{"formula": "potassium magnesium chloride", "sg": "P6₃/mmc", "xc": "r²SCAN+rVV10", "enthalpy of formation [eV/atom]": -2.26}
{"formula": "Sr₂CoTaO₆", "sg": "Fm3̄m", "xc": "hybrid DFT (HSE06)", "HSE06 band gap [eV]": 3.97}
{"formula": "Hf₂BCl₂", "sg": "R3̄m", "xc": "rev-vdW-DF2", "enthalpy of formation [eV/atom]": -1.48}
{"formula": "LiCuNb2S4", "sg": "R-3m", "xc": "DFT (r2SCAN)", "energy relative to competing phases [meV/atom]": 61}
{"formula": "CsPt₅GaPb₂", "sg": "P4/mmm", "xc": "r²SCAN+rVV10", "calculated E_gap [eV]": 0.00}
{"formula": "RaCeN₂", "sg": "R3̄m", "xc": "DFT (r2SCAN)", "volume [Å³ per atom]": 19.5}
{"formula": "Ag₈Cr₃O₁₃", "sg": "P4̄", "xc": "r²SCAN+U", "volume [Å³ per atom]": 14.9}
{"formula": "TlSmSe₂", "sg": "R3̄m", "xc": "r²SCAN+rVV10", "enthalpy of formation [eV/atom]": -1.59}
{"formula": "LaMgI5", "sg": "Cmcm", "xc": "r²SCAN+rVV10", "volume [Å³ per atom]": 38.0}
{"formula": "KAs4O6Cl", "sg": "P6/mmm", "xc": "hybrid DFT (HSE06)", "calculated minimum direct energy gap [eV]": 4.84}
{"formula": "Ag₁₁Sb (202̄1) surface", "sg": "P3̄m1", "xc": "DFT (r2SCAN)", "surface energy γ [J m⁻²]": 0.79}
{"formula": "Cs2Pt2Sn", "sg": "Immm", "xc": "DFT (PBE)", "volume [Å³ per atom]": 34.0}
{"formula": "Si₁₁N₁₂", "sg": "I4̄3m", "xc": "DFT (r2SCAN)", "incompressibility [GPa]": 199}
{"formula": "NV⁻ in diamond with back Si+Si+Si at (+2, +2, −2)% strain", "xc": "PBE (216 sites)", "ZFS parameter D [MHz]": 1726, "isotropic hyperfine coupling of ¹³C at C1 [MHz]": 111, "dipolar hf parameter b (¹³C, C1) [MHz]": 23.8}
{"formula": "fluorite-type barium bromide", "xc": "r²SCAN+U, at the ground state's structure", "estimated depth of the Eu²⁺ 5d level below the conduction band minimum [eV]": 1.29}
{"formula": "kyanite-type Al2GeO5", "sg": "P-1", "xc": "DFT (r2SCAN)", "shallow-donor binding energy in the hydrogenic effective-mass approximation [meV]": 103.72, "effective Bohr radius of a hydrogenic donor [angstrom]": 8.1, "static dielectric constant for point-charge screening": 8.6}
{"formula": "BaBe₃O₄", "sg": "R3", "xc": "DFT (r2SCAN)", "volume [Å³ per atom]": 10.9}
{"formula": "MgZn₂N₂", "sg": "Pmna", "xc": "DFT (r2SCAN)", "volume [Å³ per atom]": 11.7}
{"formula": "ordered chalcopyrite zinc tin phosphide", "xc": "the study of doping limits (r²SCAN+rVV10, against HSE06's band edges)", "p-type Fermi-level pinning energy above the valence-band maximum [eV]": -0.03, "n-type dopability limit below the conduction-band minimum (CBM) [eV]": 0.25}
{"formula": "BaCuGe", "sg": "P63/mmc", "xc": "r²SCAN+rVV10", "crystal density [g/cm³]": 5.93, "energy relative to competing phases [meV/atom]": 82, "cohesive energy (E_coh) [eV/atom]": 3.89, "D(EF) [per eV per atom]": 0.69}
{"formula": "CeS", "sg": "Fm-3m", "case": "(100) surface", "xc": "DFT (r2SCAN)", "work function [eV]": 2.20, "lab value": "CeS (phase not stated): work function = 3.66 eV (1500 K, thermionic emission)"}
{"formula": "cubic barium yttrium tantalate", "xc": "TASK", "calculated direct–fundamental bandgap difference (TASK) [eV]": 0.00}
{"formula": "Pt2ZnSi", "sg": "P63/mmc", "xc": "DFT (r2SCAN)", "crystal density [g/cm³]": 13.05, "cohesive energy (E_coh) [eV/atom]": 4.95, "D(EF) [per eV per atom]": 0.228}
{"formula": "ThTlPb₄", "sg": "P4/mmm", "xc": "r²SCAN+rVV10", "bulk modulus [GPa]": 52, "elastic shear modulus [GPa]": 15, "Young's modulus [GPa]": 42}
{"formula": "GaN, doped with 10^15.5 cm⁻³ Mg, grown at 900 °C with anion share 1", "xc": "HSE (33% exact exchange)", "acceptor ionization energy EA [eV]": 0.461}
{"formula": "CsCl-type LaTl (210) surface", "xc": "DFT (PBE)", "work function [eV]": 2.81}
{"formula": "KBiO₂", "sg": "C2/c", "xc": "r²SCAN+rVV10", "enthalpy of formation [eV/atom]": -1.54}
{"formula": "NdNi₂Sb₂ (100) surface", "sg": "Pnma", "xc": "DFT (r2SCAN)", "r2SCAN energy change on adsorption of CH₄ without dissociation [eV]": -0.24}
{"formula": "BaYCu₄ (010) surface", "sg": "Pmma", "xc": "DFT (r2SCAN)", "work function [eV]": 1.91}
{"formula": "perrhenyl fluoride", "sg": "Cmc2₁", "xc": "r²SCAN+rVV10", "volume [Å³ per atom]": 12.5}
{"formula": "potassium formate", "sg": "Cmcm", "xc": "DFT (r2SCAN)", "volume [Å³ per atom]": 13.7}
{"formula": "tetragonal calcium metasilicate perovskite", "sg": "I4/mcm", "case": "H interstitial (Hᵢ)", "xc": "DFT (r2SCAN)", "binding energy Eb of one inserted H atom [eV]": -3.44, "volume change on inserting one H atom [Å3]": 29.9, "change in the cell's net magnetic moment due to a single hydrogen interstitial [Bohr magnetons]": 1}